- monoclinic dysprosia, Si interstitial: r2SCAN, against HSE06's band edges (remark: 4f levels left out) donor ionization energy 1.38 eV, min(ET − EV, EC − ET) for the deepest defect level 1.76 eV
- SiSeS (space group P21/c), Zn incorporated on the Si sublattice: r2SCAN+rVV10, against HSE06's band edges donor ionization energy 3.27 eV